At the MACE-MPA-0 (machine-learned potential) level, NiCuAl2 (P4/mmm, no. 123) (-0.5% biaxial strain in the (100) plane) shows a lowest optical phonon frequency at Γ (imaginary shown as negative) of 135.0 cm^-1.
At the PBE+D3 level, beta-GaS (-2.25% biaxial strain in the (0001) plane) shows a lowest optical phonon frequency at Γ (imaginary shown as negative) of 21.55 cm^-1.
According to PET-OMat-S (machine-learned potential), Si3V2CN4 (R-3m, no. 166) has a lowest optical phonon frequency at Γ (imaginary shown as negative) of -109.9 cm^-1.
According to DFT (PBEsol), HfMoN2 (P-6m2, no. 187) has a lowest optical phonon frequency at Γ (imaginary shown as negative) of 115.2 cm^-1.
According to MACE-MPA-0 (machine-learned potential), Cd2PI (P3m1) (+1% uniaxial strain along [11-20]) has a lowest optical phonon frequency at Γ (imaginary shown as negative) of 30.12 cm^-1.
At the SevenNet-0 (machine-learned potential) level, Cu3Au2Ag3Sn4 (P2/m, no. 10) shows a lowest optical phonon frequency at Γ (imaginary shown as negative) of -48.90 cm^-1.
At the DFT (PBEsol) level, Pt2NCl (P-4m2, no. 115) (+0.8% biaxial strain in the (001) plane) shows a lowest optical phonon frequency at Γ (imaginary shown as negative) of 102.1 cm^-1.
According to MACE-MPA-0+D3(BJ) (machine-learned potential), K2ClBr (R-3m) has a lowest optical phonon frequency at Γ (imaginary shown as negative) of 83.75 cm^-1.
At the PET-MAD-S 1.6+D3(BJ) (machine-learned potential) level, HfZr2S3Se3 (P3m1, no. 156) shows a lowest optical phonon frequency at Γ (imaginary shown as negative) of 19.94 cm^-1.
At the SevenNet-0 (machine-learned potential) level, CaSrGe2O6 (P4/mmm) shows a lowest optical phonon frequency at Γ (imaginary shown as negative) of 55.03 cm^-1.
According to PET-OMat-S (machine-learned potential), Zr2MoRu3Si3 (Amm2, no. 38) has a lowest optical phonon frequency at Γ (imaginary shown as negative) of 107.2 cm^-1.
At the DFT (PBEsol) level, AgTlSe2 (I-4m2, no. 119) shows a lowest optical phonon frequency at Γ (imaginary shown as negative) of 46.82 cm^-1.
At the DFT (PBEsol) level, ordered Sc0.5In0.5N (R-3m, no. 166) (+2.4% biaxial strain in the (0001) plane) shows a lowest optical phonon frequency at Γ (imaginary shown as negative) of 124.2 cm^-1.
At the PET-OMAD-S (machine-learned potential) level, BaSrTi2O6 (P4/mmm) shows a lowest optical phonon frequency at Γ (imaginary shown as negative) of -130.7 cm^-1.
According to PBEsol+D3, ordered Sn0.5Si0.5C (R3m, no. 160) (+2.4% biaxial strain in the (0001) plane) has a lowest optical phonon frequency at Γ (imaginary shown as negative) of 169.6 cm^-1.
According to vdW-DF-cx, a nanosheet of MoSSe (+1% biaxial strain in its plane) has a lowest optical phonon frequency at Γ (imaginary shown as negative) of 202.7 cm^-1.
At the MACE-MPA-0 (machine-learned potential) level, CuInAsCl (R3m, no. 160) shows a lowest optical phonon frequency at Γ (imaginary shown as negative) of -78.57 cm^-1.
At the MACE-MPA-0 (machine-learned potential) level, FeMn2PtNi4 (P4mm, no. 99) shows a lowest optical phonon frequency at Γ (imaginary shown as negative) of 103.5 cm^-1.
According to MACE-MPA-0 (machine-learned potential), CuGaO2 (R3m) has a lowest optical phonon frequency at Γ (imaginary shown as negative) of 84.36 cm^-1.
At the r2SCAN meta-GGA level, Cd2SbNbAs4 (Pmm2, no. 25) shows a lowest optical phonon frequency at Γ (imaginary shown as negative) of 33.72 cm^-1.
At the MACE-MPA-0 (machine-learned potential) level, CoCu3Al8 (C2, no. 5) shows a lowest optical phonon frequency at Γ (imaginary shown as negative) of 96.04 cm^-1.
At the PET-OMat-S (machine-learned potential) level, ordered CoPdSi0.5Ge0.5 (Pm, no. 6) shows a lowest optical phonon frequency at Γ (imaginary shown as negative) of 88.34 cm^-1.
According to PET-OMat-S (machine-learned potential), Ge2SnN4 (Pm, no. 6) has a lowest optical phonon frequency at Γ (imaginary shown as negative) of -68.05 cm^-1.
According to SevenNet-0 (machine-learned potential), Ca2ZrRuO6 (C2/m) has a lowest optical phonon frequency at Γ (imaginary shown as negative) of 59.74 cm^-1.